First-principles data

| compound | space group | method | calculated least direct gap [eV] |
|---|---|---|---|
| orthorhombic BaCdO2 | Cmcm, No. 63 | hybrid DFT (HSE06) | 2.66 |